First-principles data

InGaZnO₄ in a low-density amorphous state at 5.53 g/cm³, Ga atom (bonded to 4 O; 3.88 Å from the defect) at an O vacancy (charge +2; the missing O was bonded to 1 In and 2 Ga; nearest metals In at 2.1 Å, Ga at 2.6 Å, Ga at 2.6 Å, In at 3.3 Å and Zn at 3.4 Å) by LAK on r2SCAN geometries (remark: such values missed their lab check; a learned potential made the glass) => quadrupole coupling C_Q of ⁷¹Ga 14.6 MHz